Computed values

Formula  Space group  System  Method  Remark  Result
OH- and NH-covered beta-phase Si3N4(0001) (6.0 and 6.0 per nm², respectively)  -  surface O atom (bonded to Si, and to Al of the adsorbate; accepting an H bond from N; 0.1 Å below the adsorbate-free surface's top heavy atom) beside intact adsorbed AlMe2Cl, surface coverage 0.67 nm⁻²  r²SCAN+rVV10  the surface is metastable, as it has a lower form; a bond of the surface opens  d_O-Si 1.60 angstrom; oxygen–aluminum bond distance to the adsorbate 1.82 angstrom; H-to-acceptor distance in the hydrogen bond received from nitrogen 1.63 angstrom
Si0.5Ge0.5(100), with OH on each dimer's Si and H on its Ge, on alternate sides of the row  -  C atom (in C5H13AlO; bonded to 3 H and C; one of 2 alike) of reacted AlMe2(OiPr) (turned into C5H14AlO2 (with OH from the slab, on Si)), coverage 0.82 per nm²  r²SCAN ΔSCF on r²SCAN+rVV10 geometries  not checked against measurements; one random arrangement of the alloy; other products may be lower  C 1s core-level shift with respect to C bound to 3 H and one C in gas-phase dimethylaluminum isopropoxide (DMAI) -1.33 eV; initial-state part of the C 1s shift (relative to C bonded to 3 H and C in gaseous AlMe2(OiPr)) 0.41 eV; screening (final-state) part of the C 1s binding-energy shift vs. C bonded to 3 H and C in gas-phase dimethylaluminum isopropoxide -1.74 eV
Ga1 In1 O4 Zn1  R3m  Li at the Zn position, modeled as ordered, charge state q = -1  PBEsol (partly with r²SCAN force constants) + T-matrix  not checked against measurements; the defect's scattering is probably a little low; a charged defect's resonance can depend on the cell's size; the real, disordered material conducts heat much less well  lowest phonon scattering resonance frequency (sharp or broad) from phase-shift analysis 4.7 THz
α-cristobalite SiO2(101) surface with 4.9 single silanol groups per nm²  -  band of the antisymmetric deformation of CH3 bonded to Si (6 modes per cell) at the reacting site before the step O-SiMe3* + WF6 → O-WF5* + SiMe3F (earlier: SiMe3(NMe2) binds at O-H and loses NMe2 as HNMe2), supercell cross-section 1.6 nm²  rev-vdW-DF2  such values missed their lab check in r2SCAN+rVV10  ω_harm (intensity-weighted mean) 1414 1/cm
wurtzite AlN  P63mc  B on Al's site next to Ge on Al's site, charge -1, atom: N with 1 B at 1.39 Å and 2 Al at 1.84 to 1.85 Å, 1.4 Å from the defect  r²SCAN ΔSCF  such values missed their lab check  N 1s BE shift vs. pristine crystal -1.63 eV; initial-state contribution to the N 1s core-level shift relative to the perfect crystal -1.46 eV; final-state contribution to the N 1s core-level shift relative to the perfect crystal -0.17 eV
diffusion of the pair of substitutional Mg and a vacancy on Al sites along the Σ5 (310)[001] symmetric tilt grain boundary in CsCl-type IrAl  -  -  RPBE  not checked against measurements  defect formation energy at the boundary minus that of the same defect in bulk IrAl -0.06 eV
reaction of adsorbed Al(N(CH3)2)2 with adsorbed CuCl to Al(N(CH3)2)2Cl* + Cu* on η2 phase CuAl(001), Al/Cu-terminated, axes b < c < a  -  -  RPBE//rev-vdW-DF2  -  activation barrier with respect to the separately adsorbed reactants 1.13 eV
•N≡Ga3 dangling bond with an added F, near the interface of HfO2 on GaN(0001)  -  1.2 Å into the GaN from its (000-1) nitrogen-face interface with HfO2 (interface 2)  HSE  one site in one model; a lower structure may be missing; the passivant doesn't stay bonded at the defect; the defect moves or rebonds away from this site; its depth differs with its charge; this method missed its lab check  E(-1/-2) − EV, with EV of GaN 1.28 eV